Simulation summary

Calculations on TaWSiGe₃ [C2] with optB86b-vdW (remark: doubtful: it includes the strain energy of another functional's geometry) yield a ΔE_f of -0.05 eV per atom.

With TPSS, we obtain for TaPt₂Te₆ [C2/m] (remark: doubtful: it includes the strain energy of another functional's geometry) a ΔE_f of -0.22 eV per atom.

With rVV10, we obtain for C₁₇H₁₀N₅O₈S₄ [P1̄] (remark: doubtful) an effective mass of electrons of 6.83 m₀.

Calculations on Ga₃Co₄Ru [P4/mmm] with GGA-PBEsol yield a DOS within ~0.2 eV of E_F of 0.819 states/eV per atom, a spin polarization near the Fermi level of -1.07 % and a maximum spin magnetic moment on a single atom of 0.472 Bohr magnetons.